Calculations on monoclinic Zr5AsP3 (Cm) with DFT-r2SCAN yield a net magnetic moment of 0.0 μB/atom.
Calculations on tetragonal Ta6W5Bi2 (I4/mmm) with DFT-r2SCAN yield a volume of 19 Å³/atom.
With r2SCAN+U+rVV10, we obtain for monoclinic Cu2Si3O7 (P21/m) a bulk modulus of 33 GPa.
With DFT-r2SCAN, we obtain for LaInTiO5 (Pnma) a density of 5.72 g/cm³, an energy above competing phases of 104 meV/atom and a cohesive energy of 6.13 eV/atom.
Calculations on double perovskite barium holmium tantalate (ion: H, by: interstitial, directions: 3) with HSE06 (on a learned potential's structures, which DFT didn't relax again where its forces were small, with any size correction from that potential's own relaxations, and in HSE06's lattice) yield a migration barrier for interstitial H in all three directions, by HSE06 of 0.51 eV.
With r2SCAN+rVV10, we obtain for InAlN2 (I-42d) a density of 5.58 g/cm³, an energy above competing phases of 31 meV/atom and a cohesive energy of 4.88 eV/atom.
Calculations on monoclinic Cs2TlYI6 (P21/c) with DFT-HSE06 yield a calculated band gap of 3.7 eV.
With DFT-r2SCAN, we obtain for Sr3VO4(AsO4) (R3) a density of 4.71 g/cm³, an energy above competing phases of -1 meV/atom and a cohesive energy of 5.57 eV/atom.
Calculations on tetragonal YPd5Hg2 (I4/mmm) with DFT (LDA) yield a shear modulus of 48 GPa and a Young's modulus of 132 GPa.
With DFT-r2SCAN, we obtain for orthorhombic HfZrNi2 (Amm2) a root-mean-square Fermi velocity of 4.20 10⁵ m/s, a plasma frequency along a of 3.38 eV, a plasma frequency along b of 4.19 eV and a plasma frequency along c of 3.55 eV.
With DFT-HSE06, we obtain for orthorhombic La3VO6 (Cmc21) a formation energy of -3.3 eV/atom.
With DFT-r2SCAN, we obtain for the (110) face of orthorhombic Sr2TaN3 (Cmcm) an adsorption energy of whole H2 in r2SCAN of -0.21 eV.
With DFT-r2SCAN, we obtain for the (331) surface of Mn2WSi (Fm-3m) (no spin) a work function of 4.6 eV.
With r2SCAN+rVV10, we obtain for V2O5·3H2O (C2) a volume of 10 Å³/atom.
Calculations on RbGaO2 (Pbca) with DFT-r2SCAN yield a bulk modulus of 69 GPa.
Calculations on the (110) face of cubic WAl12 (Im-3) with RPBE yield an adsorption energy of N by RPBE of -0.78 eV.
Calculations on tetragonal SrPbS4 (P4/nbm) with rev-vdW-DF2 yield a calculated band gap of 1.0 eV.
Calculations on CaMgSnS4 (Pnma) with r2SCAN+rVV10 yield a density of 3.07 g/cm³, an energy above competing phases of 17 meV/atom and a cohesive energy of 4.22 eV/atom.
Calculations on rhombohedral Cu3HfTa3O12 (R-3) with DFT-r2SCAN (remark: the magnetic order is undecided) yield a largest atomic moment of 0.50 μB and a lead of parallel spins over the best other order of 2 meV per magnetic atom.
Calculations on trigonal SrMg5P4 (P-3m1) with DFT-HSE06 yield a net magnetic moment of 0.0 μB/atom.
Calculations on monoclinic Cs2W3O8F4 (C2) with DFT-r2SCAN yield a density of 5.55 g/cm³, an energy above competing phases of 18 meV/atom and a cohesive energy of 5.64 eV/atom.
With r2SCANh, we obtain for monoclinic Nb8B8O31S (Cm) a formation energy of -2.7 eV/atom.
Calculations on tetragonal AgCu2VTe4 (P-42m) with DFT-HSE06 yield a calculated least direct gap of 1.28 eV and a calculated band gap with spin-orbit coupling of 0.99 eV.
With DFT-HSE06, we obtain for orthorhombic Mg3ZnN2F2 (Imm2) a calculated least direct gap of 2.98 eV.
With DFT-r2SCAN, we obtain for monoclinic FeCo3C2 (Pm) a formation energy of 0.2 eV/atom.
Calculations on the (0001) face of hexagonal CaYGa4 (P6/mmm) with DFT-r2SCAN yield a surface energy of 1.1 J/m2.
Calculations on CoGe2O6 (P42/mnm) with r2SCAN+U yield a volume of 9 Å³/atom.
Calculations on the fluorine vacancy (VF) in orthorhombic NH4Cd2F5 (Pnma) with the study of a defect in DD-RSH-CAM (with r2SCAN's lattice and size correction) yield a defect's donor level by DD-RSH-CAM, below the conduction-band bottom of 1.38 eV, a defect's acceptor level by DD-RSH-CAM, above the valence-band top of 8.03 eV and a defect's deepest level by DD-RSH-CAM, from the nearer band edge of 1.38 eV.
Calculations on hexagonal HgZn6O7 (P63) with DFT-HSE06 yield a formation energy of -1.3 eV/atom.
Calculations on Y2FeTiO6 (P21/c) with DFT-r2SCAN yield a density of 5.50 g/cm³, an energy above competing phases of 37 meV/atom and a cohesive energy of 6.71 eV/atom.
Calculations on the (210) surface of PdAs2 (Pa-3) with DFT-r2SCAN yield a surface energy of 1.1 J/m2.
Calculations on orthorhombic Ti6Re2Os3Hg5 (Pmmm) with r2SCAN+rVV10 yield a flatness of the equilibrium shape of 3.4, a share of the equilibrium shape on its main form of face of 63 %, a mean surface energy of the equilibrium shape of 1.13 J/m², a formation energy of a 5 nm particle of -0.185 eV per atom and a sphericity of the equilibrium shape of 0.72.